Calculated properties

TASK gives O on C's site with added H near the interface of nitrided SiO2 on the polar faces of 4H-SiC (6.8 Å into 4H-SiC from interface 1, Si face (0001) of 4H-SiC against nitrided SiO2) (remark: one site in one model; a metastable level in HSE06; the passivant doesn't stay bonded at the defect; the same calculation in HSE06 missed its lab check) a defect level (+3/+2) above EV of 4H-SiC of 1.36 eV.